DFT results

Formula & Space group & System & Method & Remark & Result \\
\hline
vanadium(IV) sulfide & Fd-3m & - & PBEsol & - & net moment 0.07 μB per atom \\
Ca3RuO6 & C2/m & - & r2SCAN & - & density of states within about 0.2 eV of the Fermi level 0.361 states/eV per atom; spin polarisation near the Fermi level 100 %; largest spin moment on one atom 1.457 μB \\
Al3In3P2As3Sb & Pmm2 & - & OFR2 & - & energy of formation -0.38 eV per atom \\
In4GeP2Te & I-42m & - & r2SCAN & - & elastic Debye temperature 245.1 K \\
ZnMn4Se2Te3 & I-4m2 & - & MACE-MPA-0 (machine-learned potential) & - & shear modulus (Hill average) 15.65 GPa; Young's modulus (Hill average) 41.77 GPa; elastic constant C11 67.73 GPa; elastic constant C12 24.74 GPa; elastic constant C13 33.98 GPa; elastic constant C33 57.16 GPa \\
K2NaFeBr6 & Fm-3m & - & PBEsol & not the ground state & energy of formation -1.26 eV per atom \\
C2H7N3Se2 & P-1 & - & LDA & - & computed smallest direct gap 1.174 eV \\
TmNiGe & P63/mmc & - & SevenNet-l3i5 (machine-learned potential) & - & lowest optical phonon at the zone centre (negative if imaginary) -40.23 cm⁻¹ \\
Nb2SnReSe8 & Cm & [010] axis strained uniaxially by +1.5% & rev-vdW-DF2 & - & volume 22.7 Å³ per atom \\
PdNi3 & I4/mmm & - & PBEsol & - & lowest optical phonon at the zone centre (negative if imaginary) 124.6 cm⁻¹ \\
Ti4Al3 & P6/mmm & +2% uniaxial strain along [11-20] & PBEsol & - & volume 16.1 Å³ per atom \\
Na2CuF4 & P21/c & +2.4% biaxial (010) strain at constant perpendicular cell length & HSE06 & - & largest spin moment on one atom 0.810 μB \\
LaSn2BiO6 & R-3 & - & r2SCAN & - & volume 16.7 Å³ per atom \\
SnTeS4 & P-1 & - & GW (G0W0@r²SCAN) & - & computed band gap 1.27 eV \\
Ca2FeNi3P4 & P-4m2 & - & PBEsol+DMFT & not the ground state & largest lasting moment of a d shell in the paramagnet 1.022 μB; largest instantaneous moment of a d shell 1.966 μB; mass enhancement of the quasiparticles 1.710 \\
Mn2HfTeO8 & Cmmm & ferromagnetic order & HSE06 & - & net moment 0.50 μB per atom \\